First-principles data

formula; space group; theory; result
LaNI; C2/m; r2SCAN+rVV10; "single-layer ionisation potential 5.28 eV; χ (monolayer) 4.42 eV; layer thickness between outermost atomic planes 7.10 Å; strain ε of the layer when freed from the bulk 0.0 %; bulk layer spacing d 10.56 Å; shortest interatomic distance between layers 4.19 Å"
WO2Cl2; Pmc21; r2SCAN+rVV10; "single-layer ionisation potential 8.39 eV; χ (monolayer) 5.86 eV; layer thickness between outermost atomic planes 4.53 Å; strain ε of the layer when freed from the bulk 0.0 %; bulk layer spacing d 7.98 Å; shortest interatomic distance between layers 3.45 Å"
IrBr2Cl; C2/m; r2SCAN+rVV10; "single-layer ionisation potential 6.14 eV; χ (monolayer) 3.98 eV; layer thickness between outermost atomic planes 2.79 Å; strain ε of the layer when freed from the bulk 0.0 %; bulk layer spacing d 5.92 Å; shortest interatomic distance between layers 3.70 Å"
LiSbAt4; C2/m; r2SCAN+rVV10; "single-layer ionisation potential 5.86 eV; χ (monolayer) 4.30 eV; layer thickness between outermost atomic planes 3.74 Å; bulk layer spacing d 7.05 Å; shortest interatomic distance between layers 4.11 Å"
bismuth diselenide; C2/m; r2SCAN+rVV10; "single-layer ionisation potential 5.62 eV; χ (monolayer) 4.15 eV; layer thickness between outermost atomic planes 3.35 Å; bulk layer spacing d 5.17 Å; shortest interatomic distance between layers 3.28 Å"
Tl3Ni2F7; Cmmm; r2SCAN+U+rVV10; "single-layer ionisation potential 5.94 eV; χ (monolayer) 2.03 eV; layer thickness between outermost atomic planes 8.27 Å; bulk layer spacing d 11.00 Å; shortest interatomic distance between layers 3.46 Å"
CaNp2Cl8; C2/m; r2SCAN+rVV10; "single-layer ionisation potential 5.80 eV; χ (monolayer) 3.93 eV; layer thickness between outermost atomic planes 4.02 Å; bulk layer spacing d 5.85 Å; shortest interatomic distance between layers 3.56 Å"
BeSnF4; P2_1/m; r2SCAN+rVV10; "single-layer ionisation potential 6.94 eV; χ (monolayer) 1.73 eV; layer thickness between outermost atomic planes 3.60 Å; bulk layer spacing d 5.04 Å; shortest interatomic distance between layers 2.82 Å"
Ti2TeS6; C2/m; r2SCAN+rVV10; "single-layer ionisation potential 6.00 eV; χ (monolayer) 5.49 eV; layer thickness between outermost atomic planes 2.93 Å; strain ε of the layer when freed from the bulk 0.0 %; bulk layer spacing d 5.92 Å; shortest interatomic distance between layers 3.43 Å"
PtSeS; C2/m; r2SCAN+rVV10; "single-layer ionisation potential 6.21 eV; χ (monolayer) 4.54 eV; layer thickness between outermost atomic planes 2.79 Å; bulk layer spacing d 5.70 Å; shortest interatomic distance between layers 3.61 Å"
ZrIBr; P2_1/m; r2SCAN+rVV10; "single-layer ionisation potential 4.42 eV; χ (monolayer) 3.93 eV; layer thickness between outermost atomic planes 4.06 Å; strain ε of the layer when freed from the bulk 0.0 %; bulk layer spacing d 7.12 Å; shortest interatomic distance between layers 3.79 Å"
AmS2Br2; C2/m; r2SCAN+rVV10; "single-layer ionisation potential 6.39 eV; χ (monolayer) 6.14 eV; net moment μ_net of the free-standing layer 5 μB per formula unit; layer thickness between outermost atomic planes 4.12 Å; bulk layer spacing d 6.53 Å; shortest interatomic distance between layers 3.72 Å"
KLiPbSe2; C2/m; r2SCAN+rVV10; "single-layer ionisation potential 4.64 eV; χ (monolayer) 2.40 eV; layer thickness between outermost atomic planes 6.05 Å; bulk layer spacing d 7.53 Å; shortest interatomic distance between layers 3.52 Å"
HfSeS; P2_1/m; r2SCAN+rVV10; "single-layer ionisation potential 6.17 eV; χ (monolayer) 5.01 eV; layer thickness between outermost atomic planes 3.18 Å; strain ε of the layer when freed from the bulk 0.0 %; bulk layer spacing d 6.10 Å; shortest interatomic distance between layers 3.66 Å"
platinum(IV) sulfide; R-3m; r2SCAN+rVV10; "single-layer ionisation potential 6.68 eV; χ (monolayer) 4.62 eV; layer thickness between outermost atomic planes 2.49 Å; strain ε of the layer when freed from the bulk -0.2 %; bulk layer spacing d 5.52 Å; shortest interatomic distance between layers 3.66 Å"
Ra(OH)At·4H2O; P-1; r2SCAN+rVV10; "single-layer ionisation potential 6.58 eV; χ (monolayer) 2.57 eV; layer thickness between outermost atomic planes 7.64 Å; bulk layer spacing d 8.17 Å; shortest interatomic distance between layers 2.69 Å"